Computed values

Task: estimate the DFT-r2SCAN result for a neutral Cl vacancy (site 1 of 2) in BaZnCl4 in Pbcn (24-atom cell).
Answer: total spin moment m_s of the cell 1 μ_B and highest spin magnetic moment among all atomic sites 0.227 μ_B

Task: estimate the SCAN+rVV10 result for a freestanding sheet of Hf1 S2 Se4 Sn2.
Answer: calculated width of the largest electronic gap close to E_F 0.677 eV and calculated highest occupied to lowest unoccupied eigenvalue gap 0.677 eV

Task: estimate the optB88-vdW result for the (100) surface of Nb5In2 in C2/m (14.9 Å film) (remark: doubtful: it includes the strain energy of another functional's geometry).
Answer: E_surf 2.02 J/m²

Task: estimate the DFT-PBEsol result for the (100) surface of avogadrite (KBF4) in Pnma (13.0 Å film).
Answer: VBM depth below vacuum 8.01 eV

Q: What does DFT (LDA) give for Ge5 S1 Se3 Sn1 Te2 in Cm, monoclinic (remark: doubtful: it includes the strain energy of another functional's geometry)?
A: The E_form is -0.26 eV per atom.

Task: estimate the r2SCAN+D3(BJ) result for a neutral vacant Al site (VAl) (site 1 of 3) in Al3 In1 N3 P1 in Pm, monoclinic (32 atoms/cell).
Answer: total spin moment m_s of the cell 1.01 μ_B and highest spin magnetic moment among all atomic sites 0.594 μ_B

Task: estimate the DFT-r2SCAN result for F1 Hf1 S2 Tl1 in P21/m, monoclinic (remark: doubtful).
Answer: electron effective mass m* 0.76 m₀

Q: What does DFT (LDA) give for the (110) surface of IrRhGe4 in I41/amd (6.2 Å film) (remark: doubtful: it includes the strain energy of another functional's geometry)?
A: The E_surf is 1.32 J/m².

Q: What does DFT-r2SCAN give for cubic Laves phase CeNi2?
A: The DOS within ~0.4 eV of E_F is 2.027 states/eV per atom.

Task: estimate the PET-OMat-S (machine-learned potential) result for Al3 Cu2 Pt1 Ti4 in Amm2, orthorhombic.
Answer: V/N 15.0 Å3/atom

Q: What does DFT-r2SCAN give for a neutral Ta vacancy in K3TaSeTe3 in R3m (32-atom cell)?
A: The total spin moment m_s of the cell is 1 μ_B and the highest spin magnetic moment among all atomic sites is 0.138 μ_B.

Q: What does AM05 give for Ag3 Au1 Bi4 Sr4 in P-43m, cubic?
A: The V/N is 30.0 Å3/atom.

Q: What does DFT-PBEsol give for a slab model of the (010) surface of Pd2 Si1 Yb1 (thickness ~10 Å, Pt replacing the outermost Pd atoms) (remark: doubtful: the average over energy may be far from the value at the Fermi level itself, and can even change the other way)?
A: The DOS within ~0.2 eV of E_F is 2.836 states/eV per atom.

Q: What does DFT-PBEsol give for Co1 Cs2 Pd2 S4 in Fmmm, orthorhombic?
A: The highest spin magnetic moment among all atomic sites is 0.934 μ_B.

Q: What does SevenNet-0 (machine-learned potential) give for Fe5 Ga2 Si1 in I4/mmm, tetragonal?
A: The bulk modulus is 164 GPa.

When GaSb (F-43m) is measured, the band gap is 0.7 eV (cubic, 300 K).
Q: What does SOGGA11 give for zinc blende GaSb in F-43m, cubic?
A: The calculated width of the largest electronic gap close to E_F is 0.364 eV and the calculated highest occupied to lowest unoccupied eigenvalue gap is 0.364 eV.

Q: What does WC give for the (11-20) surface of Hg1 S3 Zn2 in R3m, rhombohedral (5.8 Å thick layer)?
A: The calculated band gap is 2.26 eV.

Q: What does r2SCAN+SOC give for neutral W on the Mo site (WMo) (next to 1 Mo and 7 W) in Mo3 Ta1 W8 in C2/m, monoclinic (pure-element reservoirs, 36-atom supercell) (remark: doubtful: it includes the strain energy of another functional's geometry)?
A: The defect formation enthalpy ΔH_f is -0.05 eV.

Task: estimate the DFT-r2SCAN result for a Se substitutional on S (SeS) in N2 S1 Sn1 Y4 in P-6m2, hexagonal (on 1 of 4 sublattice sites).
Answer: DOS within ~0.4 eV of E_F 0.321 states/eV per atom

Task: estimate the DFT-r2SCAN result for AuSn4Sb in C2/c (remark: doubtful: it includes the strain energy of another functional's geometry).
Answer: E_form 0.07 eV per atom

Q: What does DFT-HSE06 give for S substituting for P (site 2 of 2) in In8N3P2As3 in Pm (1 in 4)?
A: The calculated highest occupied to lowest unoccupied eigenvalue gap is 0.000 eV.

Q: What does HSE12s give for RuCu8 in I4/mmm?
A: The V/N is 12.3 Å3/atom.

Task: estimate the DFT-PBEsol result for neutral Pt on the Sn site (PtSn) in Pt1 Sn1 Ta6 in Pm-3, cubic (32 atoms/cell).
Answer: DOS within ~0.4 eV of E_F 1.003 states/eV per atom

Task: estimate the MS0 result for La4 Si3 in I-43d, cubic (remark: doubtful: it includes the strain energy of another functional's geometry).
Answer: E_form -0.62 eV per atom

Q: What does r2SCAN+rVV10+SOC give for Ag1 Mg1 Pd2 in P4/mmm, tetragonal?
A: The DOS within ~0.4 eV of E_F is 0.305 states/eV per atom.

Task: estimate the DFT-HSE06 result for ordered BeZn0.5Cd0.5Si2P4 in C2, monoclinic (remark: doubtful: it includes the strain energy of another functional's geometry).
Answer: E_form -0.25 eV per atom

Task: estimate the HSE12s result for a La substitutional on Ba (LaBa) in Ba2 H1 O6 Os1 in Cm, monoclinic (on 1 of 10 sublattice sites) (remark: not the ground state; doubtful).
Answer: calculated width of the largest electronic gap close to E_F 1.300 eV

Q: What does mBJ give for neutral Pb on the Li site (PbLi) (site 2 of 2) in Ca1 Cl6 Li2 Pb1 in R3, rhombohedral (30 atoms/cell)?
A: The calculated width of the largest electronic gap close to E_F is 2.390 eV and the calculated highest occupied to lowest unoccupied eigenvalue gap is 1.873 eV.

Q: What does DFT-r2SCAN give for a Zn substitutional on Si (Zn(Si)) (site 2 of 3) in La2 Pt3 Si4 V1 in P-4m2, tetragonal (on 1 of 16 sublattice sites)?
A: The ΔE_sub is 0.54 eV.

Q: What does PET-OMat-S (machine-learned potential) give for neutral H in an interstitial position (H(i)) in ordered In0.5Ga0.5F3 in P-31c, trigonal (pure-element reservoirs, 48-atom supercell)?
A: The defect formation enthalpy ΔH_f is 0.13 eV.

Task: estimate the DFT-HSE06 result for the (100) surface of Ag2 Ca8 Rh1 in C2/m, monoclinic (8.7 Å thick layer).
Answer: DOS within ~0.2 eV of E_F 0.491 states/eV per atom

Task: estimate the DFT-PBEsol result for the (100) surface of Sc2AgGa2 in P4/mbm (10.1 Å film).
Answer: DOS within ~0.2 eV of E_F 0.921 states/eV per atom